First-principles data

| Crystal | Symmetry | System | Functional | Remark | Result |
|---|---|---|---|---|---|
| Al₅InP₂As₄ | P3m1 | - | GW (G0W0@PBE) | - | theoretical direct gap Eg,dir 2.048 eV |
| ScRuZn₅ | P4/mmm | - | MN12-SX | - | theoretical band gap 0.00 eV |
| Ga₂Al₂BAs₅ | Cm | Cm configuration, 53% heteroatomic pairs | HSE06 | - | ΔE relative to the Cm ordered structure (58% unlike pairs) 0.274 meV/atom |
| CSe₂ | Pa3̄ | - | LDA | - | theoretical band gap 1.97 eV |
| CsCd₄Bi₃ | P4/mmm | - | r2SCAN | - | atomic volume 34.3 Å3/atom |
| Zr₂CoRh | Cmmm | - | BEEF-vdW | - | DOS near EF (about ±0.2 eV) 1.038 states/eV per atom |
| LaRhPtSi2 | P4/nmm | - | r2SCAN+rVV10 | - | theoretical band gap 0.00 eV |
| In₂ScN₃ | P3m1 | - | PET-OMat-S (machine-learned potential) | - | GH 52.40 GPa; aggregate Young's modulus Y (VRH) 138.1 GPa; c11 208.9 GPa; c12 97.88 GPa; c13 87.41 GPa; c33 176.6 GPa |
| CuCo2Sn2 | Pmma | - | MACE-MPA-0 (machine-learned potential) | - | atomic volume 15.4 Å3/atom |
| C7H11NO5 | P-1 | - | r2SCAN+D3(BJ) | doubtful | hole effective mass mh* harmonically averaged over directions 6.243 m₀ |
| Nb4P5 | I4/m | -0.5% biaxial strain in the (001) plane | PET-OMat-S (machine-learned potential) | - | atomic volume 17.1 Å3/atom |
| chalcopyrite AgGaS₂ | I4̄2d | +1.2% biaxial strain parallel to (100) | r2SCAN | - | me* 0.18 m₀ |